## amorphous InGaZnO4 of low density (5.53 g/cm³), O atom (bonded to 2 In, 1 Ga and 1 Zn; 3.56 Å from the defect) at an O vacancy (charge +2; the missing O was bonded to 3 In and 1 Ga; nearest metals In at 1.7 Å, Ga at 2.5 Å, In at 2.5 Å, In at 2.6 Å and Zn at 3.0 Å)
HSE06 on r2SCAN geometries results
remark: such values missed their lab check; a learned potential made the glass; includes a lasting rearrangement of the glass
quadrupole coupling C_Q of ¹⁷O: 1.95 MHz